Simulation summary

Hf4O in Pm-3m, No. 221, neutral interstitial oxygen (O_i), 40-atom cell, Hf-rich
functional: HSE06
remark: doubtful: it includes the strain energy of another functional's geometry
E_form: 0.38 eV

TaRhCu2 in I-4m2, neutral Rh-on-Ta antisite, 36-atom cell, from the pure elements
functional: r2SCAN
E_form: 0.43 eV

CoNiW2P4 in P-3m1, No. 164, neutral tungsten monovacancy (V_W), 32-atom cell, from the pure elements
functional: LDA
remark: doubtful: it includes the strain energy of another functional's geometry
E_form: 2.86 eV

BaSrAl4O8 in Imm2, neutral O vacancy (site 3 of 3), 28-atom cell, from the pure elements
functional: r2SCAN
E_form: 6.67 eV

MgZnSn3O8 in Cm, neutral Sn interstitial, 26-atom cell, from the pure elements
functional: PBEsol
E_form: 3.19 eV

LaCuO3 in R-3c, No. 167, neutral antisite lanthanum on the copper sublattice (La_Cu), 40-atom cell, from the pure elements
functional: vdW-DF
E_form: -3.98 eV

TiAl2 in I4/mmm, No. 139, neutral titanium monovacancy (V_Ti), 27-atom cell, Ti-rich
functional: PBEsol
E_form: 1.87 eV

Ag3Cu in P4/nmm, No. 129, neutral copper monovacancy (V_Cu), 32-atom cell, Cu-rich
functional: PET-OMat-S (machine-learned potential)
E_form: 0.55 eV

Y6InTe5 in C2/m, neutral Te vacancy (site 1 of 3), 36-atom cell, from the pure elements
functional: SevenNet-l3i5 (machine-learned potential)
E_form: 3.49 eV

Ru3CuAl6 in Amm2, No. 38, neutral aluminum monovacancy (V_Al) (site 3 of 6), 30-atom cell, from the pure elements
functional: PBEsol
E_form: 2.34 eV

Au2Ag in I4/mmm, neutral Ag vacancy, 27-atom cell, Ag-rich
functional: optPBE-vdW
remark: doubtful: it includes the strain energy of another functional's geometry
E_form: 0.44 eV

Zr2TiN2 in C2/m, No. 12, neutral zirconium monovacancy (V_Zr) (4-fold site), 30-atom cell, from the pure elements
functional: optPBE-vdW
remark: doubtful: it includes the strain energy of another functional's geometry
E_form: 3.66 eV

Zr3Ti3GaSb2 in P-62m, neutral Sb interstitial, 27-atom cell, from the pure elements
functional: PBEsol
E_form: 3.13 eV

Mg2Zn2STe3 in Pm, No. 6, neutral tellurium monovacancy (V_Te) (site 2 of 3), 32-atom cell, from the pure elements
functional: PET-OMat-S (machine-learned potential)
E_form: 2.95 eV

Ir2RhGa4 in I4/mmm, No. 139, neutral antisite gallium on the rhodium sublattice (Ga_Rh), 28-atom cell, from the pure elements
functional: r2SCAN+SOC
remark: doubtful: it includes the strain energy of another functional's geometry
E_form: 2.56 eV

PtNi2Cu3Al6 in P4mm, No. 99, neutral antisite nickel on the copper sublattice (Ni_Cu) (next to 8 Al, 5 Cu and 1 Ni), 48-atom cell, from the pure elements
functional: r2SCAN
E_form: -1.09 eV